Simulation summary

Formula	Space group	Case	Theory	Remark	Result
rutile-structured TiO2 with Ti-site Ge substitution (1 in 8 f.u.)	-	film orientation: (101), in-plane lattice: clamped to IrO2, space group: P-1, axes: ideal rutile cell	r²SCAN+rVV10	this method missed its lab check; r2SCAN+rVV10 missed a lab check of how strain shifts anatase's soft mode; undoped rutile TiO2 comes out much too soft	frequency of the soft mode polarized along a 84 cm^-1; soft-mode wavenumber along b 84 cm^-1; frequency of the soft mode polarized along c 110 cm^-1; soft-mode fraction of the ionic dielectric constant along a 0.27; relative contribution of the soft mode to the lattice dielectric constant along b 0.12; c-axis soft-mode contribution normalized to the c-axis ionic dielectric constant 0.40
product adduct in the gas-phase ligand-exchange reaction of SnCl4 with Al(C2H5)3 to give Sn(C2H5)Cl3 and Al(C2H5)2Cl	-	in the singlet electronic state	ωB97M-V//ωB97X-D3(BJ)	not checked against measurements	ΔH_298 with respect to the isolated reactants -175.7 kJ/mol
ordered Hf0.5Zr0.5O2	Pc	aluminum-for-hafnium substitution paired with an oxygen vacancy defect, polar orthorhombic phase, Hf and Zr in alternate (001) planes, charge 0, spin 1/2, on the O site with 2 Hf and 2 Zr at a mean 2.19 Å, about C1 symmetry, nucleus: Hf with 7 O at 2.07 to 2.25 Å, 3.77 Å from the atom with the most spin	DD-PBE0 on HSE06 geometries	hardly checked against measurements for such a metal; the isotropic part lacks core polarization	¹⁷⁷Hf isotropic hyperfine parameter a_iso 13.5 MHz; axial part (A∥ − A_iso)/2 of the ¹⁷⁷Hf hyperfine tensor 0.55 MHz
amorphous HfO2	-	one N2 molecule, at one cell's bottleneck, centred 1.59 Å from the nearest atom of the undisturbed glass, closest contact N to Hf 2.22 Å	PBE0-D3(BJ) on r²SCAN+rVV10 geometries	not checked against measurements; a learned potential made the glass; bonds of the glass change; for the intact gas, which may also react with the glass; the gas only turns or shifts at the saddle; a lower path may be missing	activation energy for permeation, from the gas phase to the top of the easiest path through the glass 4.80 eV; E_a for diffusion (highest transition state on the easiest route through the glass vs. the most stable site) 3.33 eV
single Ag-for-Al substitution 4.1 Å under the mixed Al–Co termination of CoAl(110)	-	-	rev-vdW-DF2	-	vertical position of Ag above the clean surface's outermost atoms -4.10 Å; Ag displacement from the ideal lattice site 0.03 Å; distance from the silver atom to its nearest cobalt neighbor 2.53 Å; distance from the silver atom to its nearest aluminum neighbor 2.81 Å; net charge on silver (Bader partitioning) -0.49 e; maximum host-atom displacement Δr_max 0.12 Å
CdCu2Zr	Fm-3m	crystal structure from r2SCAN	PBEsol + Boltzmann transport with a constant mean free path	the same calculation in r2SCAN missed its lab check	initial slope dρ_H/dB of the ordinary Hall resistivity at 295 K (negative if electron-like) 3.69 ×10⁻¹⁰ m³/C
In-Ga-Zn oxide (amorphous, 1:1:4 metal atomic ratio)	-	O atom (neighbours Ga at 1.79 Å (which has 4 O), Zn at 1.93 Å (4 O), Zn at 1.94 Å (4 O); 3.59 Å from the defect) at an O vacancy (charge +2; the missing O was bonded to 1 In, 1 Ga and 2 Zn; nearest metals Ga at 2.0 Å, Zn at 2.1 Å, Zn at 2.6 Å, In at 2.7 Å and Zn at 3.2 Å), broadening of 1 eV, energy axis shifted so the ZnO peak matches experiment	r²SCAN with half a core hole	such values missed their lab check; a learned potential made the glass; includes a lasting rearrangement of the glass	O K-edge absorption threshold (taken at a cross-section of 0.25 Mb) 531.99 eV; O K-edge absorption centroid position in the 528–548 eV window 539.09 eV; energy position of peak 1 of 2 in the O K-edge X-ray absorption near-edge structure 533.5 eV; energy of the 2nd of 2 peaks in the O K-edge XANES 537.8 eV
1T-HfSe2 (monolayer, free-standing), defect: F adatom	-	-	dielectric-dependent range-separated hybrid r²SCAN	a shallow level, mostly set by the cell's size; depends on the cell's size; such values missed their lab check	(-/0) defect level above the top of the valence band 0.55 eV; (-/0) defect level below the bottom of the conduction band 1.51 eV; ε(0/-1) vs. vacuum -5.95 eV
BH decomposition (BH* → B* + H*) over O-modified Mo(110) with 8.0 O adatoms per nm²	-	in-plane cell area 1.12 nm²	optB88-vdW//rev-vdW-DF2	not checked against measurements	reaction energy E_rxn, non-interacting separate adsorbates 0.20 eV
Mg_Si in TaSi2(10-12) (Si termination, depth 0.4 Å)	-	-	rev-vdW-DF2	-	vertical position of Mg above the clean surface's outermost atoms 0.16 Å; Mg displacement from the ideal lattice site 0.55 Å; distance from the magnesium atom to its nearest silicon neighbor 2.83 Å; distance from the magnesium atom to its nearest tantalum neighbor 2.99 Å; net charge on magnesium (Bader partitioning) 1.16 e; maximum host-atom displacement Δr_max 0.14 Å
reaction Ru(acac)3* → Ru(acac)2* + acac* on Ru(0001) precovered with 3.8 NH per nm²	-	1.59 nm² cell, acac: acetylacetonate	optB88-vdW//rev-vdW-DF2	the same calculation in rev-vdW-DF2 missed its lab check on clean surfaces' barriers; the barrier may be too high, as the path starts above the reactants' lowest state; DFT didn't follow the whole path	E_TS − E_IS, with the adsorbed reactant as initial state 0.56 eV
H adsorbed on clean Si(100)-p(2×2) with tilted dimers, 8.5 atoms/nm²	-	surface area of 1.18 nm² per cell	HSE06//r²SCAN+rVV10	a rebuilt layer, which a real surface needn't reach; r2SCAN+rVV10 missed its lab check on level shifts	shift of the vacuum level from the unmodified surface, relative to the potential deep in the slab -0.39 eV